## rearranged form of amorphous HfO2 with F, then modified (O replaced by 2 F: 1.7 per nm²), recoil ejection of HfF from the surface, kick along the outward normal to the group HfF as a whole, which has 5 Hf-O and 2 Hf-F bonds to the surface and whose Hf lies 3.35 Å below the highest atom, 1.19 nm² cell at 0 K
r2SCAN molecular dynamics results
remark: not checked against measurements; a learned potential made the glass
estimated kinetic energy of outward center-of-mass motion of escaped HfF3O for a recoil of 19.78 eV: 1.65 eV
estimated kinetic energy of outward center-of-mass motion of escaped HfF3O for a recoil of 28.88 eV: 9.71 eV

## α-quartz SiO2 [P3_221], Mg(Si)-P(Si) complex, total magnetic moment 1 μB for q = -2 and 0 μB for q = -3
DD-r2SCAN results
remark: one charge is never the lowest (negative U); the pair isn't bound at some charges; an unsure charge correction
generalized coordinate change ΔQ, charge states -2/-3: 6.71 amu^½ Å
max. atomic displacement, -2/-3: 1.18 angstrom